Crystal	Space group	Functional	Formation energy [eV per atom]	lab value
ordered Ba0.5Sr0.5TiN2	P4mm, tetragonal	r2SCAN meta-GGA	-1.55	-
NaRh2H7	Cmmm, orthorhombic	r2SCAN meta-GGA	-0.15	-
Rb2In3	I4/mmm	r2SCAN+rVV10	-0.26	-
La4Fe2As3O4	I4/mmm, tetragonal	r2SCAN meta-GGA	-2.36	-
KTlO2	I-42d, tetragonal	r2SCAN meta-GGA	-1.08	-
InRe3Te4Br2	C2/m	r2SCAN+rVV10	-0.32	-
Ge(TeO3)2	P21/c, monoclinic	HSE06 hybrid DFT	-1.21	-
ThMnNi4	P63mc	r2SCAN meta-GGA	-0.29	-
CeSnCl6	P-31c, trigonal	r2SCAN+rVV10	-1.86	-
Pb2In2Sb2Te3	R-3m	r2SCAN+rVV10	-0.29	-
Mn2O3 (manganic oxide)	C2/c, monoclinic	HSE06 hybrid DFT	-1.89	Mn2O3 (phase not stated): formation enthalpy -959 kJ/mol (298 K)
ScNi4Be	P6/mmm	r2SCAN meta-GGA	-0.35	-
TbNiGa2	Cmcm, orthorhombic	DFT (PBE)	-0.65	-
Sr2AsF	Pnma, orthorhombic	r2SCAN meta-GGA	-2.44	-
YPd2Al3	P6/mmm, hexagonal	r2SCAN meta-GGA	-0.90	-
K2Ag(CN)2	P-1, triclinic	r2SCAN meta-GGA	-0.09	-
Hf2S	P63/mmc	r2SCAN meta-GGA	-1.18	-
elpasolite Cs2KCrF6	-	r2SCAN+U	-3.15	-
KGaMo2O8	P-3m1, trigonal	r2SCAN meta-GGA	-2.17	-
NaCuNb2S4	P-6m2	r2SCAN meta-GGA	-1.18	-
Cu4FeS12	P2/m	DFT (PBE)	-0.11	-
KYS2	R-3m, rhombohedral	r2SCAN meta-GGA	-2.19	-
Fe3B	I-42m	DFT (PBE)	-0.21	-
K2InBi	I41cd, tetragonal	r2SCAN meta-GGA	-0.38	-